Calculated properties

Within PBEsol, V3Li2NaO6 in #8 is found to have an atomic volume of 8.6 A^3/atom.
Within rev-vdW-DF2, CuNi2Si in #139 is found to have an atomic volume of 11.0 A^3/atom.
CuCs3F6 in #2 (under an applied pressure of 2 GPa) was studied in r2SCAN, where its atomic volume equals 19.4 A^3/atom.
Within PET-MAD-S 1.6 (machine-learned potential), Be2LiKAs2 in #164 is found to have an atomic volume of 19.1 A^3/atom.